Simulation summary

Crystal; Space group; Case; Functional; Remark; Result; measured
AlCuBaSi₂; I4̄m2, no. 119; Sn dopant on a Si site (Sn_Si), 1 in 10; DFT (LDA); -; N(E) within ~0.4 eV of E_F 0.285 states/eV per atom; -
MnTe; F4̄3m, no. 216; -; DFT (LDA); -; "N(E) within ~0.4 eV of E_F 0.944 states/eV per atom; spin polarization P close to the Fermi level -71.78 %; maximum atom-resolved spin moment 4.245 Bohr magnetons"; MnTe (NiAs type, P63/mmc): ordered moment = 5 μB (for Mn)
Al₃FeZr₂; R3̄m, no. 166; -; HSEsol; -; "N(E) within ~0.4 eV of E_F 0.586 states/eV per atom; spin polarization P close to the Fermi level 6.16 %; maximum atom-resolved spin moment 3.062 Bohr magnetons"; -
FeYb₂S₄; I4₁/amd, no. 141; Cu dopant on a Fe site (Cu_Fe), 1 in 4; DFT-PBEsol; doubtful: the run may have ended in a false, metastable or unconverged electronic or spin state; "N(E) within ~0.4 eV of E_F 2.671 states/eV per atom; spin polarization P close to the Fermi level 47.57 %; total spin moment per cell 9.264 Bohr magnetons"; -
In₃CuIr₂Mg₃; P6̄2m, no. 189; Cd dopant on a Mg site (Cd_Mg), 1 in 9; r²SCAN+SOC; -; N(E) within ~0.4 eV of E_F 0.401 states/eV per atom; -
GeSiC; P1, no. 1; neutral Si-on-C antisite defect (Si_C) (site 4 of 4), 48-atom cell; hybrid DFT (HSE06); -; N(E) within ~0.4 eV of E_F 0.110 states/eV per atom; -
Ba2AuIn3Al4; P-4m2; -; HISS; -; N(E) within ~0.4 eV of E_F 0.296 states/eV per atom; -
HgP₂; P3̄m1, no. 164; neutral P vacancy (V_P), 27-atom cell; r²SCAN+D3(BJ); -; N(E) within ~0.4 eV of E_F 0.169 states/eV per atom; -
W₂Ta₂SSe₇; Pm, no. 6; In dopant on a W site (In_W) (next to 2 S and 4 Se), 1 in 8; hybrid DFT (HSE06); -; N(E) within ~0.4 eV of E_F 0.260 states/eV per atom; -
W2GeSi3; P21/m; -; v2-sregTM; -; N(E) within ~0.4 eV of E_F 0.148 states/eV per atom; -
Ti₃B₄; Immm, no. 71; Br dopant on a B site (Br_B) (3-fold site), 5% Br; DFT-PBEsol; -; N(E) within ~0.4 eV of E_F 0.324 states/eV per atom; -
GaIn₃P₂Sb₂; Pm, no. 6; Cd dopant on an In site (Cd_In) (site 1 of 3), 1 in 12; optB88-vdW; -; N(E) within ~0.4 eV of E_F 0.145 states/eV per atom; -
Bi₃Y₄; I4̄3d, no. 220; neutral Bi-on-Y antisite defect (Bi_Y), 28-atom cell; TM; -; N(E) within ~0.4 eV of E_F 0.842 states/eV per atom; -
MnFe2Pt2Ni5; P4/mmm; Cu substituting for Ni (next to 4 Fe, 4 Ni and 4 Pt), 20% Cu; WC; -; "N(E) within ~0.4 eV of E_F 1.173 states/eV per atom; spin polarization P close to the Fermi level -20.01 %; total spin moment per cell 10.87 Bohr magnetons; maximum atom-resolved spin moment 2.978 Bohr magnetons"; -
Cu₂CaSb₂O₄Se₂; P1̄, no. 2; As dopant on a Se site (As_Se), 1 in 8; HSE06+D3(BJ); doubtful: this method may have relaxed the cell to another structure than the given one; N(E) within ~0.4 eV of E_F 0.223 states/eV per atom; -
ZnPd₅; P6̄2m, no. 189; neutral Pd vacancy (V_Pd) (next to 9 Pd and 3 Zn), 36-atom cell; DFT-PBEsol; -; N(E) within ~0.4 eV of E_F 1.220 states/eV per atom; -